Compound; Space group; Case; Theory; Result
MgYTe₂; No. 164; -; vdW-DF-cx; formation energy -1.12 eV per atom
Os₂Hf Laves phase; -; -; r2SCAN meta-GGA; total magnetic moment per atom 0.00 Bohr magnetons per atom
ordered Sn₀.₅Ge₀.₅Te; No. 186; -; r2SCAN's bands fitted to HSE06's (with spin-orbit coupling); energy gap Eg of the band structure used, at the HSE06+SOC level 0.38 eV
Be3As2; P-4m2; -; r2SCAN meta-GGA; formation energy -0.16 eV per atom
Mn₃Rb₂S₄; No. 72; temperature: 300; HSE06 hybrid DFT; "proportion of heat-carrying phonon scattering due to 4-phonon interactions at 300 K (Peierls-Boltzmann equation, HSE06 hybrid functional) 18.0 %; phonon mean-free-path at a normalised accumulated thermal conductivity of 0.5 at 300 K (Peierls–Boltzmann equation, HSE06) 5.4 nm"
TaVP4; C2/m; -; Meep, on r2SCAN; "wire-grid polarisation extinction ratio for 365 nm light 61.1 dB; WGP transmittance at 365 nm 57 %"
Zn₆TlNaRb₂O₈; No. 4; temperature: 300; Boltzmann equation in PET-MAD, on a structure that the potential relaxed and DFT didn't; "fractional contribution of the wave-like channel to κph at T = 300 K from the BTE using a machine-learning potential (MLP) 39.67 %; MLIP-BTE ratio of four-phonon to total scattering for heat-conducting modes at T = 300 K 8.4 %; phonon mean free path at which the normalized cumulative κL reaches 0.5 (BTE with an MLFF, T = 300 K) 6.2 nm; MLIP lattice thermal conductivity in the a direction at 300 K from the phonon BTE 0.82 W m-1 K-1; κL along b at 300 K (BTE, MLIP) 1.03 W m-1 K-1; lattice contribution to the c-axis thermal conductivity at 300 K from Boltzmann transport theory with a machine learning potential (MLP) 1.29 W m-1 K-1"
UAg₂K₂S₄; No. 12; -; r2SCAN with independent particles and HSE06's gap, at 589 nm; "birefringence at 589 nm (if below the direct band gap) 0.254; index of refraction at λ = 589 nm (if hν is below the direct bandgap) 2.34"
SrBa₂KPOTe; No. 44; -; r2SCAN+rVV10; "theoretical density 4.24 g/cm^3; cohesive energy (E_coh) 4.15 eV per atom"
LaBaTlSi₃O₉; No. 2; (011) surface plane; r2SCAN meta-GGA; γ_surf 0.43 J/m2
Ba₂RuC₁₈H₁₈Cl₆; No. 2; -; the Bethe-Salpeter equation (on r2SCAN's bands); "lowest singlet exciton binding energy from the Bethe–Salpeter equation 2.562 eV; E(S1) − E(T1) 513.2 meV; E(first non-dark singlet) − E(S1) 2053 meV"
Sn₅Ag₃P₆; No. 217; -; r2SCAN+rVV10; total magnetic moment per atom 0.00 Bohr magnetons per atom
InPdMgSc; No. 216; -; r2SCAN meta-GGA; "shear modulus G 36 GPa; E 95 GPa"
Ca₄Sb₂S; No. 122; -; r2SCAN+rVV10; formation energy -1.51 eV per atom
Be₄B₆O₁₂S; No. 186; -; r2SCAN meta-GGA; r2SCAN-calculated ε_inf 2.80
NiMgO₂; No. 123; temperature: 300, grain: 20; r2SCAN+U; "four-phonon scattering fraction for heat-carrying modes at 300 K from the Boltzmann transport equation with r2SCAN+U 7.5 %; Λ50 (r2SCAN+U phonon BTE, 300 K) 275.7 nm"
Cd₃HgGeTe₆; No. 4; -; Boltzmann equation in r2SCAN; "relative coherence contribution to the lattice thermal conductivity at 300 K (BTE, r2SCAN) 8.42 %; anisotropy factor κ_lat(max)/κ_lat(min) at T = 300 K from the BTE with the r2SCAN meta-GGA 1.11; lowest directional κL at 300 K (r2SCAN, phonon BTE) 0.97 W m-1 K-1; average frequency-normalised phonon linewidth at 300 K (Boltzmann transport, r2SCAN) 2.60 %; average lattice thermal conductivity at 300 K (r2SCAN) 1.02 W m-1 K-1"
SnTi₁₆Pb₁₄BaO₄₈; No. 25; -; r2SCAN, at 0 K, by one route; Ps 116.4 μC/cm2
MgMoO4; C2/m; -; DD-r2SCANH with spin-orbit coupling; calculated VBM–CBM gap 8.18 eV
RbNaMgBr2Cl2; Pmc21; -; r2SCAN meta-GGA; "theoretical density 3.17 g/cm^3; energy relative to competing phases 39 meV atom⁻¹; cohesive energy (E_coh) 3.24 eV per atom"
Al₂KGeAs; No. 62; -; r2SCAN+rVV10; lattice thermal conductivity along the most conductive direction at 300 K (BTE, r2SCAN) 8.71 W m-1 K-1
Li2CuSb; F-43m; (110) surface; r2SCAN meta-GGA; ionization potential (IP) 3.38 eV
ordered CsInTe₀.₅S₁.₅; No. 15; -; r2SCAN+rVV10; "shear modulus G 10 GPa; E 28 GPa"
In₄AuLa; No. 63; -; r2SCAN meta-GGA; "theoretical density 8.77 g/cm^3; energy relative to competing phases 18 meV atom⁻¹; cohesive energy (E_coh) 3.34 eV per atom; N(EF) 0.38 per eV per atom"